Simulation summary

formula; system; theory; result
gaseous ReO2Br; name: bromodioxorhenium; ωB97X-D3(BJ); "r(Re-O) (center to ligand) 1.676 angstrom; r(Re-Br) 2.345 angstrom; angle subtended at Re by Br and O 123 deg; θ(O–Re–O) 115 deg"
gaseous ReO2F2⁺; singlet, cation of: difluorodioxorhenium; ωB97X-D3(BJ); "r(Re-O) (center to ligand) 1.645 angstrom; r(Re-F) (center to ligand) 1.791 angstrom; θ(F–Re–F) 115 deg; angle subtended at Re by F and O 109 deg; θ(O–Re–O) 106 deg"
gaseous Re(OMe)⁺; sextet, cation of: methoxorhenium; ωB97X-D3(BJ); r(Re-O) 1.819 angstrom
gaseous ReO2⁻; triplet, anion of: rhenium dioxide; ωB97X-D3(BJ); "r(Re-O) (center to ligand) 1.726 angstrom; θ(O–Re–O) 135 deg"
gaseous Re(OH)⁺; sextet, cation of: hydroxorhenium; ωB97X-D3(BJ); r(Re-O) 1.835 angstrom
gaseous ReOCl2⁻; singlet, anion of: dichlorooxorhenium; ωB97X-D3(BJ); "r(Re-O) 1.662 angstrom; r(Re-Cl) (center to ligand) 2.297 angstrom; θ(Cl–Re–Cl) 119 deg; minimum bond angle θ(Cl–Re–O) 120 deg; widest Cl–Re–O angle 121 deg"